First-principles data

an O vacancy near the interface of amorphous Al2O3 on β-Ga2O3(-201), 1.1 Å into the β-Ga2O3 from interface 1, at a site bonded to 3 Ga | HISS (remark: one site in one model; a metastable level in HSE06; the same calculation in HSE06 missed its lab check) | (+1/0) defect level above EV of β-Ga₂O₃: 2.71 eV